First-principles data

Q: What does MACE-MPA-0 (machine-learned potential) give for HfCr2SiC4 [P3m1]?
A: The elastic constant C44 is 54.74 GPa, the Poisson's ratio (Hill average) is 0.371, the longitudinal speed of sound in a polycrystal is 5.893 km/s, the transverse speed of sound in a polycrystal is 2.670 km/s and the elastic Debye temperature is 395.9 K.

Task: estimate the DFT-HSE06 result for TiRhCuAl [F-43m, no. 216].
Answer: elastic constant C44 93.66 GPa, Poisson's ratio (Hill average) 0.347, longitudinal speed of sound in a polycrystal 5.943 km/s, transverse speed of sound in a polycrystal 2.875 km/s and elastic Debye temperature 400.9 K